Simulation summary

CsFeZrF₇ (No. 63)
functional: r2SCAN+U
remark: the magnetic order is undecided
maximum on-site magnetic moment: 3.51 μB
saturation magnetisation μ_0M_s: 0.30 T
energy of the lowest non-ferromagnetic order relative to the ferromagnetic state: 0.0 meV per magnetic atom

La₃EuO₄Cl₄ (No. 99)
functional: r2SCAN+D3
maximum on-site magnetic moment: 5.98 μB
saturation magnetisation μ_0M_s: 0.31 T
energy of the lowest non-ferromagnetic order relative to the ferromagnetic state: 0.0 meV per magnetic atom

Co₂NiPt (No. 74)
functional: r²SCAN
maximum on-site magnetic moment: 2.06 μB
saturation magnetisation μ_0M_s: 1.19 T
absolute value of the spin polarization at E_F: 61 %
energy of the lowest non-ferromagnetic order relative to the ferromagnetic state: 131 meV per magnetic atom

MnSnTe₅ (No. 82)
functional: r2SCAN+rVV10
maximum on-site magnetic moment: 4.38 μB
saturation magnetisation μ_0M_s: 0.00 T
energy of the lowest non-ferromagnetic order relative to the ferromagnetic state: -22.7 meV per magnetic atom